At the vdW-DF-cx level, RhCo (No. 187) (remark: doubtful: it includes the strain energy of another functional's geometry) shows a ΔH$_f$ of 0.07 eV/atom.

At the MACE-MPA-0 (machine-learned potential) level, Si$_4$Ge$_3$Sn (No. 156) shows a cell volume per atom of 23.3 A^3/atom.

At the optB88-vdW level, LaNi$_2$Pt$_3$ (No. 65) shows a magnetization M of 0.10 μB per atom.

According to DFT-PBEsol, K3B2Nb3O12 (P-62m) has a ΔH$_f$ of -2.60 eV/atom.